DFT results

When substitutional In solute on the Cu site at a coherent (111) twin boundary in Cu (Fm3̄m) is calculated with RPBE on r2SCAN geometries (remark: not checked against measurements), the segregation energy (on the site nearest the fault plane, negative if bound) is -0.037 eV.
When C trapped at a vacancy in Ir (Fm-3m) (C next to 5 Ir) is calculated with DFT-r2SCAN, the shortest C-Ir distance is 2.00 Å and the distance of C from the nearest ideal Ir site (a vacated one) is 1.83 Å.
We ran HSE06 on r2SCAN geometries on an O atom (bonded to 1 In, 1 Ga and 2 Zn; 2.86 Å from the defect) at interstitial H (charge +1; as a hydroxyl; nearest metals Zn at 2.5 Å, In at 2.5 Å, Ga at 2.6 Å, Zn at 2.7 Å and Zn at 3.0 Å) in amorphous In-Ga-Zn oxide (In:Ga:Zn = 5:1:6) (remark: such values missed their lab check; a learned potential made the glass; includes a lasting rearrangement of the glass) and found that its quadrupole coupling C_Q of ¹⁷O is -2.11 MHz.
We ran optB88-vdW//rev-vdW-DF2 on Si-terminated CoSi₂(111) with an adlayer of OH (1.12 nm² of surface per periodic cell) (remark: not checked against measurements; the surface itself rearranges) and found that its mean formation energy per adsorbate (13.5 per nm², against H2O(g) and H2(g)) is -1.16 eV.
We ran DFT-r2SCAN on GaAs (F4̄3m) (under (001)[110] shear, all other stress components relaxed) and found that its stiffness of the softest long-wavelength acoustic wave (at 24.5% shear strain) is 13.3 GPa.
When interstitial Cu in α-GeSe (Pnma) (in the growth that favours it most, with chemical potentials relative to the elements of -0.21 eV for Cu) is calculated with r2SCAN+rVV10 with HSE06 band edges (remark: a lower state may be missing; not checked against measurements), the formation energy with Fermi level at valence band top (charge +1) is 0.37 eV, the formation energy with Fermi level at valence band top (charge 0) is 1.60 eV, the formation energy with Fermi level at valence band top (charge -1) is 2.37 eV and the formation energy with Fermi level in mid gap is 1.05 eV.
When the reaction nPrCOOH → C4H7O2* + H* (by O-H scission; nPrCOOH = butanoic acid) on bare Ru(0001) (1.01 nm² cell) is calculated with rev-vdW-DF2//r2SCAN+rVV10 (remark: not checked against measurements), the reaction energy (from the separated reactants to the adsorbed products, with the surface annealed) is -2.03 eV.
We ran DFT-HSE06 on the vacancy–F complex (VSi–FC) in 4H-SiC (4H polytype, charge +2, spin 3/2, on the hexagonal site of Si and the quasi-cubic site of C, about Cs symmetry, nucleus: Si with 4 C at 1.85 to 1.90 Å, 1.85 Å from the atom with the most spin, mean of 2 alike, the higher in isotropic coupling's size of 2 such) (remark: a state with opposed spins is lower; not HSE06's ground state) and found that its net spin on the atom (in its Voronoi cell) is 0.011 electrons, its net s spin on the atom (in its PAW sphere) is -0.004 electrons, its net p spin on the atom (in its PAW sphere) is -0.009 electrons and its net d spin on the atom (in its PAW sphere) is 0.011 electrons.
We ran DFT-HSE06 on the O–Al complex (Oᵢ–Al_Ga) in β-Ga₂O₃ (C2/m) (charge -1, spin 1/2, on the Ga site with 6 O at a mean 2.00 Å, about C1 symmetry, nucleus: Ga with 6 O at 1.93 to 2.19 Å, 2.49 Å from the atom with the most spin) (remark: this charge is never the stable one) and found that its quadrupole coupling eQVzz/h of ⁶⁹Ga is 23.6 MHz, its field-gradient asymmetry η is 0.46, its net spin on the atom (in its Voronoi cell) is -0.006 electrons, its net s spin on the atom (in its PAW sphere) is -0.002 electrons and its net p spin on the atom (in its PAW sphere) is -0.004 electrons.
We ran DFT-r2SCAN on fluorine interstitial defect in a-Ga-Zn-O, Ga/Zn = 2/1 (site occupied as fluoride at defect charge -1, F lying 1.99 Å from one Ga and 2.07 and 2.40 Å from two Zn cations, electron chemical potential at the CBM, ½F₂ reference state) (remark: a learned potential made the glass; not checked against measurements; one site in one model) and found that its formation energy (charge -1) is -3.53 eV.
We ran PBEsol + Kubo-Greenwood on amorphous Ni3Si (melt-quenched, atoms at rest) (remark: the same calculation in r2SCAN missed its lab check on glasses; one sample is partly crystalline; a learned potential made the glass) and found that its residual resistivity is 89.6 μΩ cm.
We ran rev-vdW-DF2 on the reaction cyclo[CH(SiH3)CHCHCHCH]* → (Cp)* + SiH3* on Si-terminated NiSi2(111) (remark: not checked against measurements) and found that its reaction energy (each species adsorbed separately) is -0.13 eV.
When one impact of a neutral 35 eV Ar atom on HfO₂(1̄11) (monoclinic, fluorinated, 18.3 F/nm²) (incident along the normal, aimed at a point 0.1 Å from the highest Hf atom, on a line that passes 0.54 Å from F 1.8 Å above the top and 0.10 Å from Hf at the top, slab at 0 K, depths below the host's highest atom, negative above it) is calculated with r2SCAN molecular dynamics (remark: one trajectory, not a mean), the kinetic energy of the slab (at 1 fs) is 0.00 eV, the kinetic energy of the slab (at 6 fs) is 0.00 eV, the kinetic energy of the slab (at 11 fs) is 0.05 eV, the kinetic energy of the slab (at 16.5 fs) is 2.76 eV, the kinetic energy of the slab (at 19.1 fs) is 7.80 eV and the kinetic energy of the slab (at 24.9 fs) is 19.34 eV.
We ran RPBE//rev-vdW-DF2 on *BBB → *B2 + *B on the Al/Sc-terminated Al₃Sc(111) facet (remark: not checked against measurements; the surface itself rearranges; an adsorbed atom has sunk below the surface) and found that its reaction energy (each species adsorbed separately) is -0.75 eV.
We ran r2SCAN+rVV10 on tricarbonyl(trimethylenemethane)ruthenium adsorbed on a full inhibitor layer of 3-hexyne (bound by hexyne + H* → C6H11*; 3.0 per nm²) on hydroxylated m-ZrO₂(1̄11) with 4.5 bridging OH/nm² (cell footprint 1.33 nm²) (remark: not checked against measurements) and found that its molecular adsorption energy (negative if bound) is -0.47 eV.
When the reaction Si-O + HBr → Si-Br + H-O of one molecule with one Si-O bond in glassy SiO₂ (at one 1.62 Å bond picked for a low product, with the attacked Si bonded to 4 O, and the leaving O to 2 Si at an angle of 143° to the bond, before the molecule comes) is calculated with r2SCAN+rVV10 (remark: a learned potential made the glass), the Bader charge of the attacked Si is 3.26 e and the Bader charge of the leaving O is -1.62 e.